First-principles data

Formula & Space group & Case & Functional & Remark & Result \\
\hline
one Sb atom on free-standing pristine monolayer 1T-HfS2 & - & - & rev-vdW-DF2 on r²SCAN+rVV10 geometries & the same calculation in r2SCAN+rVV10 missed its lab check; may not be converged & adsorption energy at the most stable site, relative to the isolated atom (positive = bound) 0.80 eV; energy at the penetration transition state, referenced to the free atom 2.54 eV \\
single Zn atom on freestanding pristine monolayer 1H-TaS2 & - & at the saddle point for penetration through the sheet & rev-vdW-DF2 & - & E_def(sheet) 4.51 eV \\
the reaction CH3NH2* → CH3NH* + H* on Rh(111) & - & - & RPBE//rev-vdW-DF2 & not checked against measurements & ΔE_r (each adsorbed species calculated separately) 0.29 eV \\
removal of a neutral CO fragment from Ni(CO)3(PH3)⁺ in vacuum to leave Ni(CO)2(PH3)⁺ & - & - & ωB97M-V//ωB97X-D3(BJ) & not checked against measurements; far from the other functionals; the double hybrid and the other functionals disagree & energy of dissociation at 0 K 0.72 eV \\
In-Ga-Zn oxide (amorphous, 2:1:2 metal atomic ratio) & - & Ga atom (neighbours O at 1.89, 1.90, 1.92 and 2.10 Å; H at 1.71 Å; nearest metal In at 3.11 Å; 1.71 Å from the defect) at an O vacancy holding one H (charge +1; as H on metal; the missing O was bonded to 3 In and 1 Ga; nearest metals Ga at 1.9 Å, In at 2.2 Å, In at 2.4 Å, In at 2.5 Å and Ga at 3.4 Å) & r²SCAN ΔSCF & not checked against measurements; a learned potential made the glass; without the cell's charged background, about 0.2 eV higher per unit of positive charge & core-electron binding energy shift ΔCEBE of Ga 2p from the Ga mean in the defect-free film 0.34 eV \\
In-Ga-Zn oxide (amorphous, 4:2:3 metal atomic ratio) & - & 13 O atoms (those within 4 Å of the defect) at interstitial H (charge -1; as H on metal; nearest metals In at 1.8 Å, In at 2.2 Å, Zn at 2.4 Å, In at 2.5 Å and In at 3.1 Å) & r2SCAN meta-GGA & not checked against measurements; a learned potential made the glass; usually not the lowest form at this charge; without the cell's charged background, about 0.2 eV higher per unit of positive charge & average initial-state O 1s core-level binding energy shift relative to the same atoms in the defect-free structure -0.14 eV \\
In-Ga-Zn oxide (amorphous, 1:3:6 metal atomic ratio) & - & O atom (bonded to 1 Ga and 3 Zn; 3.28 Å from the defect) at an O vacancy (charge 0; the missing O was bonded to 4 Zn; nearest metals Zn at 1.6 Å, Zn at 1.7 Å, Zn at 1.8 Å, Zn at 1.9 Å and Zn at 2.7 Å) & LAK on r²SCAN geometries & such values missed their lab check; a learned potential made the glass & ¹⁷O NMR quadrupolar coupling parameter C_Q -2.40 MHz \\
unsupported (110) nanosheet comprising 3 cationic layers of m-Hf0.5Zr0.5O2 (P21/c) & - & Hf/Zr/Hf/Zr plane sequence, bare faces & HSE06 on r²SCAN+rVV10 geometries & not checked against measurements & parent bulk phase energy with the monoclinic (P21/c) bulk set to zero 0.1 meV per cation \\
gaseous Ru(OAc)3⁻ & - & anion of: tris(acetato)ruthenium & ωB97M-V//ωB97X-D3(BJ) & - & ground-state 2S + 1 value 1 \\
magnesium-doped Hf0.5Zr0.5O2 in the polar Pca2_1 phase, Mg on 3.12% of cation sites with compensating V_O on 1.56% of O sites & - & stress-free, one SQS (Zr16Hf15MgO63), homogeneous switching, polar layers become spacers and spacers become polar & r²SCAN+rVV10 & another path to the same state is lower & cell volume per cation at the saddle point 35.70 Å^3; theoretical E_g (at the transition state) 4.28 eV \\
substrate-free TiO2 film (tetragonal rutile, P42/mnm) with (100) orientation and 6 layers of cations & - & 2×2 supercell, 5 H2O adsorbed on each surface per 54 Å² cell & r²SCAN+rVV10 & not checked against measurements; these methods wrongly put other TiO2 phases below rutile & total energy minus the energies of bulk rutile (P42/mnm) and isolated H2O at 0 K -132.1 meV per cation \\
ferroelectric t-BaTiO3(001) (P4mm) between (001)-oriented palladium plates with no voltage across them & - & 16 cation planes thick, ending in TiO2 below and BaO above, fcc Pd strained to fit the film, abrupt single-domain model, polarized toward the top interface & r²SCAN+rVV10 & not checked against measurements & out-of-plane electric field in the film (negative when opposite to the polarization) 0.5 MV/cm \\
substrate-free alpha-Al2O3 film (R-3c corundum) with (0001) orientation and 8 layers of cations & - & indexed with a = 4.8 Å, b = 4.8 Å, c = 13.0 Å, clean slab biaxially strained by +2% & r²SCAN+rVV10 & not checked against measurements & mean cation q_Bader (cation layer 1 from the surface, two-face average) 2.49 e; mean cation q_Bader (cation layer 2 from the surface, two-face average) 2.52 e; mean cation q_Bader (cation layer 3 from the surface, two-face average) 2.52 e; mean cation q_Bader (cation layer 4 from the surface, two-face average) 2.52 e \\
gaseous Te(NH2)(NEtMe) & - & name: amido(ethylmethylamido)tellurium & ωB97M-V without VV10//ωB97X-D3(BJ) & not checked against measurements & mean static electronic polarisability 14.4 Å^3 \\
gas-phase reaction NbEt5 + NH3 → NbEt4(NH2) + C2H6 & - & - & transition-state theory on ωB97M-V//PBE0-D3(BJ) & not checked against measurements; the barrier from the reactants' complex may be much higher & log10 k_eff (s⁻¹) per molecule at 100 Pa co-reactant pressure and 200 °C -4.1; log10 k_eff (s⁻¹) per molecule at 100 Pa co-reactant pressure and 300 °C -3.0; log10 k_eff (s⁻¹) per molecule at 100 Pa co-reactant pressure and 400 °C -2.2 \\
RuTi & Pm-3m, No. 221 & neutral ruthenium vacancy (V_Ru) & PBEsol on r²SCAN geometries & not checked against measurements & defect formation energy with the Ru chemical potential set to bulk Ru 2.72 eV \\
the gas-phase dissociation CF2CFCF2⁻ → C2F3 + CF2⁻ & - & parent molecule: pentafluoroallyl radical & ωB97M-V//ωB97X-D3(BJ) & not checked against measurements & energy of dissociation at 0 K 4.55 eV \\
H adatom on the Mo(110) surface with an initial CH2CHCHCH2 areal density of 1.8 nm⁻² & - & slab area 1.12 × 10⁻¹⁴ cm² per cell & rev-vdW-DF2 & this method missed its lab check on clean surfaces & formation energy referenced to gas-phase H2 -0.82 eV; change in adsorption energy relative to the clean surface (positive = weaker binding) -0.12 eV \\
an O vacancy near the interface of amorphous HfO2 on amorphous InGa3Zn2O8 & - & 2.0 Å into the amorphous HfO2 from interface 2, at a site bonded to 3 Hf & HISS & one site in one model; one charge is only metastable; a charge may be bound only by the small cell; the same calculation in HSE06 missed its lab check & (+1/0) charge transition level above the a-InGa3Zn2O8 VBM 4.50 eV \\
the gas-phase dissociative electron attachment e⁻ + BBr3(CO) → BBr3⁻ + CO & - & - & PBE0-D3(BJ)//ωB97X-D3(BJ) & not checked against measurements & thermochemical threshold at 0 K -0.70 eV \\
In-Ga-Zn oxide (amorphous, 10:1:1 metal atomic ratio) & - & O atom (bonded to 4 In; 2.60 Å from the defect) at an O vacancy holding one H (charge -1; as H on metal; the missing O was bonded to 4 In; nearest metals In at 2.2 Å, In at 2.2 Å, In at 2.2 Å, In at 2.3 Å and In at 3.6 Å) & r2SCAN meta-GGA & such values missed their lab check; a learned potential made the glass; it may ionize in a larger cell; metals trap two of the electrons, and in HSE06 such forms are almost never as stable as charge +1 & ¹⁷O NMR quadrupolar coupling parameter C_Q -2.41 MHz; electric field gradient asymmetry parameter 0.30 \\
elementary step NH3* + I* → NH2* + HI* on Ni/Si-terminated NiSi(111) & - & - & RPBE//rev-vdW-DF2 & not checked against measurements & ΔE_r (each adsorbed species calculated separately) 1.40 eV \\
Ru(dmbd)(CO)2 adsorbed on Al-terminated RuAl(100) & - & dmbd: 2,3-dimethylbutadiene & rev-vdW-DF2 & - & Bader net charge Q_ads -1.98 e; ΔWF on adsorption, 1.61 nm² per adsorbate 0.29 eV; harmonic ν_max of the adsorbate 3056 cm-1 \\
V_O in amorphous In-Zn-O (In:Zn = 5:1 at. ratio) & - & structure 7, 174 atoms per cell, E_F = E_C, μ = ½E(O2) & HSE06 (relaxed in HSE06) & a learned potential made the glass; not checked against measurements; corrected for the glass's own relaxation & formation energy at the most stable site in charge state +2 0.93 eV \\